Simulation summary

[r²SCAN+rVV10//rev-vdW-DF2] step SiH(CH3)3* → Si(CH3)3* + H* on hfac-precovered Ru(0001) (1.3 hfac/nm²), 1.59 nm² cell, hfac: hexafluoroacetylacetonate (remark: the same calculation in rev-vdW-DF2 missed its lab check on clean surfaces' barriers; no saddle was found on the path; the clean surface's value is doubtful; the clean surface's cell may differ in width): coverage-induced shift of the proposed path's energy maximum (vs. clean surface, gas-phase reference) = -1.01 eV
[HSE06-D3(BJ)//r²SCAN+rVV10] surface-fluorinated monoclinic HfO2(-111) (F coverage: 18.3 atoms/nm²), ligand transfer F* + SiCl(CH3)3 → Cl* + SiF(CH3)3, which hands Cl to a top Hf atom (originally bonded to 5 F and 3 O), lateral cell area of 1.31 nm² (remark: r2SCAN+rVV10 missed its lab check on barriers; a lower path may exist; a surface atom is also pulled from its site; the starting site has a lower form; the surface is metastable, as it has a lower form): activation energy Ea, referenced to the adsorbed state = 1.58 eV, relative energy of the transition state, with the separated reactants as zero = 0.84 eV, reverse barrier height referenced to the adsorbed products = 0.88 eV, overall activation energy with desorption included, taken as the largest climb from any state to a later one = 1.58 eV
[HSE06] zincblende CdTe, Mo(Cd) defect, overall spin moment 2 μB when the defect charge is +2, 3 μB when it is +1: (2+/1+) charge transition level above the VBM = 0.42 eV, (2+/1+) charge transition level below the CBM = 1.09 eV
[r²SCAN-D4//ωB97X-D3(BJ)] gas-phase proton-transfer reaction W(NH2)3Cl2 + NH3 → W(NH2)4Cl + HCl (remark: the same calculation in ωB97M-V missed its lab check on activation energies; the saddle lies below the separated products; strong spin-orbit coupling is left out): ΔH‡(298 K) relative to separated reactants on the doublet surface = 14.6 kJ mol⁻¹
[r²SCAN+rVV10] Si(110) surface with all other sites capped by H, band of the Si-H stretch of SiH bonded to three Si (3 modes per cell) beside the reacting site before the step SiHCl3(g) → SiCl3* + H* (at two bonded surface atoms (bare Si and bare Si)), lateral cell size 1.3 nm²: harmonic vibrational frequency of the band's lowest mode = 2132 cm⁻¹, highest harmonic frequency in the band = 2142 cm⁻¹
[r2SCAN] amorphous In-Ga-Zn-O (In:Ga:Zn = 1:1:2), O atom (bonded to 1 In and 2 Ga; 2.84 Å from the defect) at interstitial H (charge -1; as a hydroxyl; nearest metals Zn at 2.5 Å, Zn at 2.6 Å, Ga at 2.7 Å, In at 2.9 Å and Zn at 3.0 Å) (remark: such values missed their lab check; a learned potential made the glass; metals trap two of the electrons, and in HSE06 such forms are almost never as stable as charge +1; includes a lasting rearrangement of the glass): electric quadrupole coupling constant C_Q of the O-17 nucleus = 5.64 MHz, electric field gradient asymmetry parameter = 0.04
[HSE06 on r²SCAN geometries] amorphous ternary oxide containing gallium and zinc in a mole ratio of 1 to 2, O atom (of a hydroxyl; neighbours Zn at 1.94 Å (which has 4 O), Zn at 2.05 Å (4 O), Zn at 2.25 Å (3 O); H at 0.969 Å; 0.97 Å from the defect) at interstitial H (charge -1; as a hydroxyl; nearest metals Zn at 2.3 Å, Zn at 2.4 Å, Zn at 2.4 Å, Zn at 2.7 Å and Ga at 2.9 Å) (remark: such values missed their lab check; a learned potential made the glass; it may ionize in a larger cell; metals trap two of the electrons, and in HSE06 such forms are almost never as stable as charge +1; includes a lasting rearrangement of the glass): electric quadrupole coupling constant C_Q of the O-17 nucleus = -5.89 MHz, electric field gradient asymmetry parameter = 0.70
[one-shot HSE06 on r²SCAN+rVV10 orbitals and geometries] slab model of the tetragonal ZrO2 (112) surface (P42/nmc, free-standing, 8 cation layers), top and bottom surfaces each with 3 additional O bonded as peroxide per 37 Å² in-plane cell, indices in the 3.6 × 3.6 × 5.2 Å basis (remark: not checked against measurements; the bare film is only metastable): surface peroxide formation energy E_f per extra O atom (bare slab reference, O2 reservoir, negative if favorable) = 0.489 eV, change in ionization potential relative to the bare film (from the bulk VBM, averaged over both surfaces) = 1.62 eV